{"compound": "Sc3TaN4", "space_group": "P63/mmc", "system": "(10-12) surface", "method": "r2SCAN+rVV10", "electron work function [eV]": 3.16}
{"compound": "AgGe12Si16As3", "space_group": "P1, no. 1", "method": "r2SCAN meta-GGA", "shear modulus [GPa]": 55, "Young's modulus (Y) [GPa]": 134}
{"compound": "Sr2V3O9 (strontium vanadium oxide)", "space_group": "Cc, no. 9", "method": "HSE06 hybrid DFT", "calculated band-gap energy [eV]": 3.09}
{"compound": "InPb2Sb", "space_group": "I-42d", "method": "r2SCAN+rVV10", "cell volume per atom [A^3/atom]": 38.4}